First-principles data

Within MACE-MPA-0+D3(BJ) (machine-learned potential), Mo_Al in silver aluminum telluride (I-42d) (substituted fraction x = 1/8) is found to have a substitution energy E_sub of 2.7 eV. Within DFT-LDA, Pb_Ca in Ca2Ga2O5 (Ima2) (substituted fraction x = 1/8) (remark: doubtful: it includes the strain energy of another functional's geometry) is found to have a substitution energy E_sub of 4.7 eV. Within r²SCAN, Ga substituting for Ti in Ba3HfTi2O9 (P-3m1) (1 in 6) is found to have a substitution energy E_sub of 6.2 eV. Cu substituting for Sn in Pb2SnSe2Te (P3m1) (1 in 4) was studied in PET-OMat-S (machine-learned potential), where its substitution energy E_sub equals 1.1 eV.